SevenNet-0 (machine-learned potential) run on ordered Mg₁.₅Hg₀.₅Ag (P4/mmm, #123) finished: atomic volume = 19.5 Å³/atom
r2SCAN meta-GGA run on Ni₇Co (R-3m, #166) finished: D(E) averaged from about 0.2 eV below to about 0.2 eV above EF = 1.031 states/eV per atom, spin polarisation of the electronic states near the Fermi level = -69.61 %, largest local magnetic moment (spin contribution) = 2.107 μ_B
GLLB-SC run on KO (P6₃/mmc, #194) (remark: doubtful) finished: directional harmonic mean hole mass ⟨1/mh*⟩⁻¹ = 2.996 m0
EAM (force field) run on CoAg4Cu3 (P3m1) finished: atomic volume = 14.7 Å³/atom